Calculated properties

LAK on r2SCAN geometries predicts that an In atom (neighbours O at 2.11, 2.15, 2.18, 2.21, 2.21 and 2.24 Å; nearest metal Ga at 2.94 Å; 4.65 Å from the defect) at an O vacancy (charge +1; the missing O was bonded to 2 Ga and 3 Zn; nearest metals Ga at 1.6 Å, Zn at 2.3 Å, Zn at 2.4 Å, Ga at 2.4 Å and Zn at 2.4 Å) in underdense amorphous InGaZnO4 of density 5.53 g/cm³ (remark: not checked against measurements; a learned potential made the glass; the isotropic part lacks core polarization; this form is never the stable one in HSE06) has an isotropic ¹¹⁵In hyperfine coupling of 75.3 MHz, a principal ¹¹⁵In hyperfine value (smallest in size) of 73.1 MHz, a principal ¹¹⁵In hyperfine value (middle in size) of 73.5 MHz and a principal ¹¹⁵In hyperfine value (largest in size) of 79.1 MHz.